Computed values

Formula; Space group; Case; Functional; Remark; Result
HfO2; Pca21; vacancy of Hf, net spin 0 μB at charge -2 and 1 μB at charge -3, in a metastable form at charge -3; DD-r²SCAN; "a lower electronic state was found; one charge is never the lowest (negative U); from an extrapolated curve; such values missed their lab check"; relaxation energy (charge -3, from the geometry of charge -2) 4.86 eV
hydrogen interstitial (H_i) in a-InGaZnO4 quenched at a rate of 270 K/ps; -; per-site values, averaged; HSE06 + transition-state theory with r²SCAN prefactors; "a learned potential made the glass; not checked against measurements; only 14 of 32 sites gave a value; in r2SCAN it would probably ionise first at some sites; a larger cell would probably lower r2SCAN's barrier at some sites"; "log10 of the lowest-barrier hop's rate per second (charge -1, from H on metal to a hydroxyl, at 100 °C) -0.1; log10 of the lowest-barrier hop's rate per second (charge -1, from H on metal to a hydroxyl, at 250 °C) 3.7; log10 of the lowest-barrier hop's rate per second (charge -1, from H on metal to a hydroxyl, at 400 °C) 5.9"
dried amorphous SiO2 surface with strained, exposed Si and a free OH density of 1.4 nm⁻²; -; "O atom (in C7H5CoO2; bonded to C; accepting an H bond from O) of reacted CoCp(CO)2 (inserted into a surface Si-O bond), at a coverage of 0.69/nm²"; HSE06 ΔSCF on r²SCAN+rVV10 geometries; "its lab check passed, but had no case like this; one small patch, and a learned potential made the glass; the surface is metastable, as it has a lower form; other products may be lower"; "core-level O 1s binding energy (from the vacuum level of the adsorbate-free surface, calibrated to one measured line) 539.75 eV; core-level O 1s binding-energy shift (relative to the substrate's own line) 1.59 eV"
Co at the (10-11)[1-210] symmetric tilt grain boundary in hcp Ru; -; one solute atom per 0.66 nm²; r²SCAN; this method missed its lab check; segregation energy from a substitutional site in bulk Ru (negative if bound) (most stable site) -0.43 eV
a-Ta2O5 (4.7 OH/nm²); -; "H2O adsorbed on a full inhibitor layer of acetylacetone (enol) (bound by Hacac + OH* → C5H7O2* + H2O; 3.1 per nm²), supercell area of 1.27 nm²"; transition-state theory on optB88-vdW//r²SCAN+rVV10; "r2SCAN+rVV10 missed its lab check on layers' densities and losses; one patch of a glass that a learned potential made; the slab has a lower form"; "Arrhenius activation energy of molecular desorption (250 °C) 0.44 eV; log10 of the rate constant of molecular desorption in s⁻¹ (150 °C) 10.1; log10 of the rate constant of molecular desorption in s⁻¹ (250 °C) 11.1; log10 of the rate constant of molecular desorption in s⁻¹ (350 °C) 11.8; log10 of the rate constant of molecular desorption in s⁻¹ (450 °C) 12.3"